Simulation summary

We ran PBEsol on monoclinic Zn2CdMgBa2Se6 (C2/m) (+1.6% (010) biaxial strain, out-of-plane dimension fixed) and found that its lowest optical phonon at the zone centre (negative if imaginary) is 35.75 cm⁻¹, its mean electronic relative permittivity is 6.941 and its long-wavelength refractive index (mean over directions) is 2.635.